First-principles data

Formula  Symmetry  System  Functional  Remark  Result
germanium adatom on silver (111)  -  -  DFT (PBEsol)  not checked against measurements  adatom adsorption energy E_ads (gas-phase atom as zero, negative if bound) -3.325 eV
otherwise clean GaP(110) surface  -  reaction Ga(CH3)2* → GaCH3* + CH3* (decomposition of an adsorbed fragment; the group's CH3 moves to a surface Ga atom that is bonded to its site, and its Ga atom bonds to a surface Ga atom that is bonded to its site) at two bonded surface atoms (Ga-CH3 and P-Ga(CH3)2), in-plane supercell area of 1.25 nm²  r2SCAN+rVV10  so low a frequency is only rough  lower limit for the imaginary reaction-coordinate frequency of the activated complex 106 1/cm
Li-P co-doped h-BN-like AlN (16.7% Li, 16.7% P of cation sites), constrained to be planar  -  zero pressure, one Al32Li8P8N48 SQS  r2SCAN+rVV10  -  average Bader charge of Al 2.52 e; average Bader charge of Li 0.87 e; average Bader charge of P 3.36 e; average Bader charge of N -2.38 e
the reaction AlH3(N(CH3)3)* → AlH2(N(CH3)3)* + H* on Al-terminated Al3Ti(110) precovered with 3.6 CH3CH(CH3)O per nm²  -  1.4 nm² cell  r2SCAN+rVV10//rev-vdW-DF2  the same calculation in rev-vdW-DF2 missed its lab check on clean surfaces' barriers; the layer rearranges into a higher form than its reference, and a lower one may exist  forward barrier E_a,fwd, referenced to the adsorbed reactant 0.09 eV; transition-state energy referenced to the vapour-phase reactant -0.93 eV; difference in gas-referenced transition-state energy between the covered and clean surfaces (covered − clean) 0.69 eV
In-Ga-Zn oxide (amorphous, 1:4:1 metal atomic ratio)  -  O atom (bonded to 3 Ga and 1 Zn; 3.29 Å from the defect) at interstitial H (charge +1; as a hydroxyl; nearest metals Zn at 2.5 Å, Ga at 2.6 Å, In at 2.6 Å, Ga at 2.8 Å and Ga at 2.8 Å)  LAK on r2SCAN geometries  such values missed their lab check; a learned potential made the glass; includes a lasting rearrangement of the glass  ¹⁷O QCC (C_Q) 3.58 MHz
HfO2  No. 29  C-C pair (CO–CO), charge +4, at a 4-fold site of O, C1 symmetry, local vibrational mode: the 3rd highest of 4  PBEsol at r2SCAN's lattice  its lab check passed, but had no case like this  harmonic vibrational frequency 939 1/cm
Al5W  No. 182  vacancy-C pair (V_{Al}–C_{i}), Al vacancy on the 2d site  PBEsol + defect scattering theory  not checked against measurements; only the initial slope, as a whole at.% may add far less  isotropic average of the dilute-limit defect resistivity per at.% 50.6 μΩ cm per at.%
polar Pca2₁ Hf0.5Zr0.5O2 with cation-site fractions of 9.38% La and 9.38% V  -  no applied stress, random alloy modelled by one Hf13Zr13La3V3O64 SQS, single-domain, axis convention: 1 the longest axis, 3 parallel to P on the fluorite-referenced branch  r2SCAN+rVV10  not checked against measurements; the polar phase is strongly distorted  stiffness tensor element c44 60 GPa; stiffness tensor element c55 27 GPa; stiffness tensor element c66 64 GPa